compound, symmetry, theory, net magnetic moment [μB/atom]
TiVSe4, P2/m, r2SCAN+rVV10, 0.2
cubic As6Ru7Zr4, Im-3m, revTPSS, 0.0